DFT results

Li4CrW3O12 in P1; r2SCAN+U; average volume of lithium atoms by Bader partitioning: 3.0 Å^3; average volume of chromium atoms by Bader partitioning: 7.7 Å^3; average volume of tungsten atoms by Bader partitioning: 8.9 Å^3; average volume of oxygen atoms by Bader partitioning: 12.9 Å^3
Nb4MoSi3 in I4/mcm; r2SCAN meta-GGA; average volume of niobium atoms by Bader partitioning: 14.6 Å^3; average volume of molybdenum atoms by Bader partitioning: 15.7 Å^3; average volume of silicon atoms by Bader partitioning: 16.9 Å^3